DFT results

| crystal | space group | theory | result |
|---|---|---|---|
| Fe$_3$CoTa$_4$ | #123 | r2SCAN meta-GGA | bulk modulus B 216 GPa |
| Pd$_2$SrAsP$_3$ | #44 | DFT-LDA | V/N 19.6 Å³/atom |